DFT results

When NaO8Tc2Tl3 (C2/m) is calculated with r²SCAN, the magnetization M is 0.14 μB/atom. We ran r2SCAN+rVV10 on Ce2Cl2P (P-3m1) and found that its magnetization M is 0.44 μB/atom. We ran r2SCAN+U on Li5O12Ti2V5 (P1) and found that its magnetization M is 0.08 μB/atom. When MnSnVCl6 (P-31c) is calculated with r2SCAN+U+rVV10, the magnetization M is 0.00 μB/atom. When F6Fr3Mo (Fm-3m) is calculated with r2SCAN+U, the magnetization M is 0.30 μB/atom. When Se3TaV (C2/m) is calculated with r2SCAN+rVV10, the magnetization M is 0.00 μB/atom. When CoNi2P (Pnma) is calculated with r²SCAN, the magnetization M is 0.43 μB/atom. When KSe8Ti5 (C2/m) is calculated with r²SCAN, the magnetization M is 0.00 μB/atom.